First-principles data

Calculations on an ordered monolayer of the alcohol C8H18O (R-OH → RO* + H*, R = octyl, H* on a surface anion) on clean Cu₂O(111) (3.23 molecules per nm², 1 per cell) with r²SCAN+rVV10 on rev-vdW-DF2 geometries (remark: not checked against measurements; a non-stoichiometric surface may be more stable; protons moved, so the layer isn't quite the equation's product; includes a rearrangement of the surface) yield a reaction energy per molecule (from the uncoated surface and the gas, negative if favourable) of -1.85 eV.
Calculations on an extra aluminum atom in porous organosilicate glass (SiCOH) with a 2:3 methyl-to-Si ratio (charge +1, mean over cells) with RPA on r²SCAN's orbitals (remark: not checked against measurements; the glass is a bond-switching model; from 1 of 3 cells) yield a change from r2SCAN in the barrier to migrate 10 Å from its lowest site of 0.14 eV.
With r²SCAN + a Boltzmann size-effect model, we obtain for Ga in Cmcm, No. 63 ((011) top surface, current along [100], single crystal with fully diffuse surfaces) (remark: not checked against measurements; the lattice has imaginary phonons at 295 K in one or more functionals) a square-wire resistivity at 295 K (5 nm wide) of 23.8 μΩ cm, a square-wire resistivity at 295 K (10 nm wide) of 18.3 μΩ cm and a square-wire resistivity at 295 K (20 nm wide) of 15.3 μΩ cm.
With HSE06 band edges on the r²SCAN+rVV10 line-up, we obtain for a ferroelectric o-phase (Pca21) Hf₀.₅Zr₀.₅O₂ (111) layer between two grounded Ru (0001) contacts (6 cation planes thick, ordered alloy, at +2% biaxial strain, hcp Ru strained to fit the film, abrupt single-domain model, polarization counted from cubic fluorite) (remark: this method missed its lab check) an electron barrier (interface that the polarization points away from) of 2.27 eV, an electron barrier (interface that the polarization points toward) of 2.45 eV, a hole barrier (interface that the polarization points away from) of 3.40 eV and a hole barrier (interface that the polarization points toward) of 3.21 eV.
With PBEsol ΔSCF on r²SCAN+rVV10 geometries, we obtain for an N atom (bonded to H and 2 Si, and to Zr of the surface; donating an H bond to O) of intact adsorbed SiMe3(NHSiMe3) on bare monoclinic-phase ZrO₂ (1̄11) substrate (coverage 0.75 per nm²) (remark: its lab check passed, but had no case like this; at best metastable, as a reacted form is lower) a core-level N 1s binding energy (from the vacuum level of the adsorbate-free surface, calibrated to one measured line) of 403.33 eV.
Calculations on the gas-phase dissociation Zr(NEt2)2 → Zr(NEt2) + NEt2 with r²SCAN-D4//ωB97X-D3(BJ) (remark: not checked against measurements; a ground state's spin is unsure) yield a bond dissociation energy at 0 K of 3.84 eV.
Calculations on one Rh atom on a substrate-free 1T-PtSe₂ single layer with an isolated Se vacancy in the upper atomic plane of Se with HSE06+rVV10 on r²SCAN+rVV10 geometries (remark: the same calculation in r2SCAN+rVV10 missed its lab check) yield an energy relative to the free atom (at the transition state for passing through) of -2.26 eV and an energy relative to an adatom on the pristine sheet (at the transition state for passing through) of 0.22 eV.
Calculations on an Al atom (in C2H6Al; bonded to 2 C, and to Ge and Si of the surface) of reacted AlMe3 (split into C2H6Al (on Ge and Si) and CH3 (on Si)) on bare Si0.5Ge0.5(100), with buckled dimers (p(2×2)) (coverage 0.82 per nm²) with r²SCAN ΔSCF on r²SCAN+rVV10 geometries (remark: not checked against measurements; one random arrangement of the alloy; other products may be lower) yield a core-level Al 2p3/2 binding-energy shift (relative to Al bonded to 3 C in gaseous AlMe3) of -0.30 eV, an initial-state part of the Al 2p3/2 shift (relative to Al bonded to 3 C in gaseous AlMe3) of 2.71 eV and a final-state (screening) part of the Al 2p3/2 shift (relative to Al bonded to 3 C in gaseous AlMe3) of -3.01 eV.
Calculations on interstitial boron diffusion in Ru in P6₃/mmc, No. 194 with r²SCAN+rVV10 on rescaled r²SCAN geometries (remark: the same calculation in r2SCAN missed its lab check on diffusivities) yield a migration barrier for diffusion in three dimensions (without zero-point energy) of 2.04 eV and a migration barrier for diffusion in three dimensions (with zero-point energy from r2SCAN) of 1.99 eV.
Calculations on interstitial Al in Al3Nb in I4/mmm (D022 structure) with PBEsol + transition-state theory with r²SCAN vibrations (remark: the same calculation in r2SCAN missed its lab check on diffusion in compounds) yield a log10 of the defect's own diffusion coefficient in cm²/s at 300 °C (along c) of -15.2.
Calculations on an Ga atom occupying an W site in amorphous WN (mean over sites) with RPBE on r²SCAN geometries (remark: not checked against measurements; a learned potential made the glass) yield a substitution energy (against bulk Ga and bulk W) of 1.06 eV.
With LDA on r²SCAN+rVV10 geometries, we obtain for a free-standing wurtzite (P6_3mc) ZnO(0001) slab with 4 cation layers (2×2 cell, with 2 × (F⁻ added on the positive face and H⁺ added on the negative face) per 36 Å² cell) (remark: not checked against measurements; sensitive to the arrangement of H) a vacuum level at the polarization's positive face minus that at its negative face of 2.00 eV.
With rev-vdW-DF2//r²SCAN+rVV10, we obtain for the reaction Sn* + TMEDA(g) → Sn(TMEDA)* (TMEDA = tetramethylethylenediamine) at a top Sn atom (originally bonded to 6 F) on SnF₄ surface with (001) orientation (1.65 nm² cell) (remark: not checked against measurements) a reaction energy of the ligand's uptake of -2.13 eV.
Calculations on substitutional titanium on the aluminum site in Al7 B1 N8 in Cm, No. 8 (an ordered alloy, on the 4b site with 4 N neighbours at a mean 1.90 Å) with hybrid DFT (HSE06) yield a distance from the Ti atom to its nearest neighbour, N (charge -2) of 2.00 Å and a displacement of the Ti atom from the lattice site (charge -2) of 0.30 Å.
Calculations on substitutional S on the As site at the As-core 30° Shockley partial in As1 Ga1 in F4̄3m, No. 216 (Burgers vector 1/6⟨112⟩, line along ⟨110⟩, glide plane (111), core structure: glide set, with its core atoms paired along the line, one defect per 16.0 Å of line) with HSE06 on r²SCAN geometries (remark: not checked against measurements) yield a most stable charge state (at the core, Fermi level at mid-gap) of -1 e and a most stable charge state (in the bulk, Fermi level at mid-gap) of 1 e.
Calculations on [Si(C₂O₄)₂(OH)₂]²⁻(aq) (octahedral, singlet, ligand bound by 4 carboxyl O; ligand, in any protonation state: oxalate) with B3LYP-D4/C-PCM with no outer waters yield a shortest bond length from Si to the ligand's carboxyl O of 1.833 Å, a longest bond length from Si to the ligand's carboxyl O of 1.873 Å and a bond length from Si to hydroxide of 1.703 Å.